Q: What does DFT-HSE06 give for rhombohedral RbScSe2 (R3m, No. 160)?
A: The mean electron effective mass is 0.69 electron masses.

Task: estimate the PBEsol+D3 result for rhombohedral caesium dichlorobromide (R-3m, No. 166).
Answer: mean electron effective mass 0.87 electron masses

Task: estimate the DFT-HSE06 result for Li2Lu2Pd2SiGe (R3m) (1 + 1 superlattice).
Answer: mean electron effective mass 0.32 electron masses

Q: What does DFT-r2SCAN give for monoclinic BaSrCa4SeTe5 (C2/m, No. 12) (2 + 2 superlattice) (remark: doubtful)?
A: The mean electron effective mass is 0.38 electron masses.

Q: What does DFT-PBEsol give for monoclinic Cd3Zn3SeSTe4 (Pm, No. 6) (1 + 1 superlattice) (remark: doubtful: the gap is so narrow that the bands may be inverted)?
A: The mean electron effective mass is 0.06 electron masses.

Q: What does r2SCAN+rVV10 give for rhombohedral CsRhS2 (R-3m, No. 166)?
A: The mean electron effective mass is 0.42 electron masses.

Task: estimate the DFT (LDA) result for monoclinic LiLa2AuO2TeS (Pm, No. 6) (2 + 2 superlattice).
Answer: mean electron effective mass 0.34 electron masses

Task: estimate the DFT-PBEsol result for monoclinic MgSnPAs (Cc, No. 9).
Answer: mean electron effective mass 0.09 electron masses

Q: What does optB86b-vdW give for tetragonal ScSF (P4/nmm, No. 129)?
A: The mean electron effective mass is 0.49 electron masses.

Task: estimate the DFT-PBEsol result for monoclinic Ba3STeSe (P2/c, No. 13) (2 + 2 superlattice) (remark: doubtful).
Answer: mean electron effective mass 0.38 electron masses

Task: estimate the GLLB-SC result for monoclinic BaCaZn2Bi2H2 (Pm, No. 6) (2 + 2 superlattice).
Answer: mean electron effective mass 0.04 electron masses

Q: What does SOGGA give for Cs2AuCuTeSe (Cm) (1 + 1 superlattice)?
A: The mean electron effective mass is 0.36 electron masses.

Q: What does MN15-L give for tetragonal ordered Mg0.5Cd0.5At2 (I-4, No. 82) (1 + 1 superlattice)?
A: The mean electron effective mass is 0.23 electron masses.

Task: estimate the DFT-r2SCAN result for tetragonal BeHgSi2As4 (I-4, No. 82) (remark: doubtful).
Answer: mean electron effective mass 0.28 electron masses

Task: estimate the DFT-r2SCAN result for rhombohedral Y4C2SeS (R3m, No. 160) (1 + 1 superlattice).
Answer: mean electron effective mass 0.30 electron masses

Task: estimate the DFT-HSE06 result for hexagonal potassium ytterbium selenide (P63/mmc, No. 194).
Answer: mean electron effective mass 0.50 electron masses